monolayer WSe2 on bilayer MoSe2 with the bottom-to-top stacking sequence AbA CaC AcA, stacking written from the bottom layer up, anion sites capitalized, lattice mismatch fully accommodated by strain by r2SCAN+rVV10 (remark: not checked against measurements) => cell parameter a 3.303 Å, in-plane biaxial strain of the MoSe2 layer 0.01 %, in-plane biaxial strain of the WSe2 layer -0.02 %, interlayer binding energy per interface 21.86 meV/Å^2, electrostatic potential jump from the vacuum below to the vacuum above 84.6 mV, perpendicular 2D polarization P⊥ (positive from bottom to top) 0.749 pC/m
5-layer stack of MoS2 in AbA BcB AbA BaB CbC stacking, stacking order: bottom → top, anions: uppercase by LDA (remark: not checked against measurements) => lattice constant a (taken from the isolated layer and kept fixed) 3.120 Å, electrostatic potential jump from the vacuum below to the vacuum above 82.8 mV, perpendicular 2D polarization P⊥ (positive from bottom to top) 0.733 pC/m
antiparallel bilayer of ZrS2 on GaSe sliding from AbbA BaC to AbbA CbA stacking, stacking written from the bottom layer up, anion sites capitalized, lattice mismatch fully accommodated by strain by LDA (remark: not checked against measurements) => cell parameter a 3.658 Å, change in the potential step ΔV = V(vacuum above) − V(vacuum below) -14.7 mV, 2D ferroelectric polarization (half the magnitude of the out-of-plane dipole change per area on switching) 0.065 pC/m, sliding barrier (out of AbbA CbA stacking) 26.85 meV per unit cell, sliding barrier per area (out of AbbA CbA stacking) 2.317 meV/Å², sliding barrier (out of AbbA BaC stacking) 4.77 meV per unit cell
2L WS2 (R-type, AbA BcB → AbA CaC sliding), +4% in-plane biaxial strain, sites labeled bottom to top, uppercase for anions and lowercase for cations by optB86b-vdW (remark: not checked against measurements) => in-plane lattice parameter a constrained to the monolayer value with the stated strain applied 3.295 Å, change in the potential step ΔV = V(vacuum above) − V(vacuum below) 142.6 mV, 2D ferroelectric polarization (half the magnitude of the out-of-plane dipole change per area on switching) 0.631 pC/m, single-layer 2D elastic constant C11 112.7 N/m, single-layer 2D elastic constant C12 24.2 N/m
4-layer stack of BN in Ab Ca Ab Ba stacking, stacking order: bottom → top, anions: uppercase by rev-vdW-DF2 (remark: not checked against measurements) => lattice constant a (taken from the isolated layer and kept fixed) 2.509 Å, interlayer binding energy per interface 21.09 meV/Å^2, electrostatic potential jump from the vacuum below to the vacuum above 4.7 mV, perpendicular 2D polarization P⊥ (positive from bottom to top) 0.042 pC/m
bilayer of MoSSe (Se-Mo-S from the bottom) on MoSe2 sliding from AbA BaB to AbA CbC stacking, stacking written from the bottom layer up, anion sites capitalized, lattice mismatch fully accommodated by strain by LDA (remark: not checked against measurements) => cell parameter a 3.211 Å, change in the potential step ΔV = V(vacuum above) − V(vacuum below) 9.7 mV, 2D ferroelectric polarization (half the magnitude of the out-of-plane dipole change per area on switching) 0.043 pC/m, interlayer sliding barrier starting from the AbA BaB configuration 39.70 meV per unit cell, energy barrier per unit area for sliding out of AbA BaB stacking 4.445 meV/Å^2, barrier to interlayer slip out of AbA CbC stacking 1.68 meV per unit cell
4-layer WSe2 with AbA BcB CbC BcB stacking, stacking order: bottom → top, anions: uppercase by r2SCAN+rVV10 => lattice constant a (taken from the isolated layer and kept fixed) 3.303 Å
stack of α-In2Se3-type In2S3 (fourfold side up), α-In2Se3-type In2S3 (fourfold side down) and α-In2Se3-type In2S3 (fourfold side down) (bottom to top) in AcBbA BaAcB AbBcA stacking, stacking order: bottom → top, anions: uppercase by LDA (remark: not checked against measurements) => lattice constant a (taken from the isolated layer and kept fixed) 3.824 Å